Computed values

Task: estimate the DD-r2SCAN result for a selenium substitutional on oxygen (Se_O) in bixbyite In2O3 (total magnetic moment 1 μB for q = +1 and 0 μB for q = 0) (remark: one charge is never the lowest (negative U); such values missed their lab check).
Answer: Franck–Condon relaxation energy in charge state +1 after a vertical transition from charge state 0 0.96 eV, S (q = +1, from the q = 0 geometry) 42, effective phonon frequency ħΩ for charge state +1 in the +1/0 configuration coordinate diagram 19 meV, Franck–Condon relaxation energy in charge state 0 after a vertical transition from charge state +1 1.36 eV, S (q = 0, from the q = +1 geometry) 54 and effective phonon frequency ħΩ for charge state 0 in the +1/0 configuration coordinate diagram 22 meV

Task: estimate the LAK on r2SCAN geometries result for a Ga atom (neighbours O at 1.94, 1.95, 1.99 and 2.01 Å; H at 1.65 Å; nearest metal Ga at 2.97 Å; 1.65 Å from the defect) at an O vacancy holding one H (charge 0; as H on metal; the missing O was bonded to 2 In and 1 Ga; nearest metals Ga at 1.8 Å, In at 2.4 Å, In at 2.5 Å, Ga at 3.1 Å and Zn at 3.2 Å) in amorphous In-Ga-Zn-O (In:Ga:Zn = 3:1:2) (remark: not checked against measurements; a learned potential made the glass; it may ionize in a larger cell; the isotropic part lacks core polarization; this form is never the stable one in HSE06).
Answer: ⁶⁹Ga isotropic hyperfine coupling constant 229 MHz, principal value of A(⁶⁹Ga) with the smallest magnitude 214 MHz, intermediate-magnitude ⁶⁹Ga A-tensor principal component 215 MHz and largest-magnitude principal value of the ⁶⁹Ga hyperfine tensor 258 MHz

Q: What does DFT-PBEsol give for the band of the O-H stretch of weakly hydrogen-bonded OH bonded to Si (the lower in wavenumber of 2 such; one mode per cell) at the reacting site before the step O-H* + Hf(NEt2)4 → O-Hf(NEt2)3* + HNEt2 on α-cristobalite SiO2(101) with a single-silanol density of 4.9 nm⁻² (supercell cross-section 1.6 nm²) (remark: not checked against measurements; rough, from few k-points)?
A: The integrated IR absorption intensity per cell, summed over both in-plane polarisations is 540 km/mol.

Task: estimate the r2SCAN with semicore states result for an O atom (bonded to 4 In at 2.17 to 2.29 Å) in amorphous oxide of In and Zn in the atomic ratio 5:1 (melt-quench model no. 4, without defects) (remark: such values missed their lab check; a learned potential made the glass).
Answer: nuclear quadrupole coupling constant C_Q of ¹⁷O 2.65 MHz

Q: What does RPBE give for a niobium–oxygen defect pair (Nb_W–O_Se) in 2H-WSe2 (2H polytype, at the measured lattice, charge -1, Cs symmetry, local vibrational mode: the 3rd highest of 5)?
A: The mode frequency (harmonic) is 459 1/cm.

Task: estimate the r2SCAN on r2SCAN+rVV10 geometries result for an N atom (in H3N2; bonded to H and N, and to 2 Cu of the surface) of the adsorbed product of the step N2H4 → NHNH2* + H* (N2H4 dissociates at a bond to H) on uncovered (110) face of copper (at a coverage of 0.93/nm²) (remark: the product may have lower forms).
Answer: initial-state Bader charge of N (no core hole) -0.83 e, Bader charge on N in the core-hole state, including the charge of the hole -0.86 e and ΔN_Bader of the adsorbate (core-hole state minus ground state, overestimates charge transfer) 0.58

Task: estimate the r2SCAN + Landauer transport result for substitutional Mo (Si site) at the (101) twin boundary of NiSi in the MnP structure (GB solute coverage = 1.98 atoms nm⁻²) (remark: this method missed its lab check on pure metals' clean boundaries; a lower structure may exist; may not be converged).
Answer: excess specific resistance relative to the clean boundary 0.83 fΩ m², ASR (area-specific resistance) 2.51 fΩ m², mean probability of electron backscattering at the interface 61.0 % and conductance per area from the Landauer formula 0.2436 ×10¹⁵ S/m²

Task: estimate the HSE06 on r2SCAN+rVV10 geometries result for antipolar o-ZrO2 (Pbca) with 6.25% Lu cation substitution compensated by 1.56% vacancies on the O sublattice (film constrained in plane to the (111) net of the polar phase, biaxially strained by 0%, own lowest-energy orientation, alloy modeled by one Zr30Lu2O63 SQS) (remark: not checked against measurements).
Answer: computed energy band gap (counting any defect levels) 4.94 eV

Q: What does optB88-vdW//rev-vdW-DF2 give for the reaction Ni(EtCp)2* → Ni(EtCp)* + (EtCp)* on Al/Ni-terminated NiAl(110) precovered with 12.2 Al per nm² (1.64 nm² cell) (remark: the same calculation in rev-vdW-DF2 missed its lab check on clean surfaces' barriers; DFT didn't follow the whole path; it binds differently on the clean surface; the clean surface's value is doubtful)?
A: The change in apparent activation energy relative to the clean surface, both measured from the gas phase is -0.50 eV.

Q: What does PBEsol on r2SCAN geometries give for vacancy-mediated sodium diffusion in Pd2Si (P-62m, no. 189) (substitutional on the Pd site, paired with a Pd vacancy, chemical potentials limited by the elemental phases or spontaneous vacancy formation, competing compounds neglected) (remark: the same calculation in r2SCAN missed its lab check; diffusion in real samples may be far faster)?
A: The activation energy of diffusion with equilibrium vacancies, Pd-rich is 2.96 eV and the activation energy of diffusion with equilibrium vacancies, Si-rich is 1.81 eV.

Task: estimate the PBEsol on HSE06 geometries result for interstitial C (charge 0; 1.0 Å into the amorphous SiO2 from the interface; nearest its centre are C at 0.0 Å, O at 1.1 Å and C at 1.3 Å) in a stack of SiO2/4H-SiC(1-100) stack (remark: atoms' shifts narrowly missed their lab check; one small model of the interface; includes a wider rearrangement of the stack; atoms move off their sites).
Answer: initial-state shift in the 2p binding energy of one silicon atom caused by the defect centered 2.9 Å away 0.66 eV, initial-state shift in the 1s binding energy of one oxygen atom caused by the defect centered 3.0 Å away 0.08 eV, initial-state shift in the 1s binding energy of one carbon atom caused by the defect centered 3.2 Å away 0.02 eV, initial-state shift in the 1s binding energy of one carbon atom caused by the defect centered 3.4 Å away 0.26 eV, initial-state shift in the 2p binding energy of one silicon atom caused by the defect centered 3.4 Å away 0.33 eV and defect-induced chemical shift of the silicon 2p binding energy (initial state, one atom, lower-valued of 2 environments at 3.5 Å from the defect centre) -0.06 eV

Task: estimate the DFT-HSE06 result for H_i in the interfacial region of SiO2 on Si(110) (depth of 1.3 Å in amorphous SiO2 from interface 1, 2 Si neighbor(s) in charge state +1, 1 Si neighbor(s) in charge state -1) (remark: one site in one model; its depth differs with its charge).
Answer: integrated spin density in charge state +1 0.00 μB, shortest bond length of the H atom, to Si, charge state +1 1.616 angstrom and IAO charge of the H atom, charge state +1 -0.15 e

Q: What does DFT-HSE06 give for an aluminum–yttrium defect pair (Al_La–Y_La) in hexagonal La2O3 (charge +1, spin 1/2, about C1 symmetry, nucleus: Al with 4 O at 1.80 to 1.81 Å, part of the defect, 3.58 Å from the atom with the most spin) (remark: a lower, rearranged state exists; the isotropic part lacks core polarization)?
A: The principal ²⁷Al hyperfine coupling of smallest magnitude is 0.24 MHz, the intermediate-magnitude principal value of the ²⁷Al hyperfine tensor is -0.85 MHz and the largest-magnitude principal component of A(²⁷Al) is -0.94 MHz.

Task: estimate the DFT-HSE06 result for Ta on Al's site in wurtzite AlN (P63mc) (charge -1, spin 3/2, about Cs symmetry, nucleus: Ta with 5 N at 2.08 to 2.79 Å, part of the defect and with the most spin) (remark: transition-metal guests' couplings missed their lab check; sensitive to the k-mesh; rough, as it's sensitive to the k-mesh; the orbital term is left out, and may be large; the isotropic part lacks core polarization; in a test radical the isotropic part was over 25% off the all-electron value).
Answer: A_dip(¹⁸¹Ta) (A∥ = A_iso + 2A_dip) 28.3 MHz

Q: What does HSE06 ΔSCF on r2SCAN+rVV10 geometries give for an F atom (bonded to C; F-C 1.30 Å; one of 2 alike) of intact adsorbed hexafluorobutadiene on clean monoclinic HfO2(001) surface (at a coverage of 0.95/nm²) (remark: not checked against measurements; the surface is metastable, as it has a lower form; at best metastable, as a reacted form is lower; a bond of the surface opens)?
A: The F 1s BE shift from gas-phase C4F6 F bonded to C with a 1.31 Å F–C bond is -0.76 eV.

Task: estimate the PBEsol ΔSCF on r2SCAN+rVV10 geometries result for a surface Y atom (bonded to 5 O, and to O of the adsorbate; 1.2 Å below the adsorbate-free surface's top heavy atom) beside the adsorbed product of the step OH* + CF3COOH → O2CCF3* + H2O on (111) facet of Y2O3 in the bixbyite structure, hydroxylated to 3.1 bridging OH per nm² (at a coverage of 0.52/nm²) (remark: its lab check passed, but had no case like this; the product may have lower forms; less sure for a transition metal in a compound).
Answer: Y 3d5/2 CLS relative to the substrate component 0.61 eV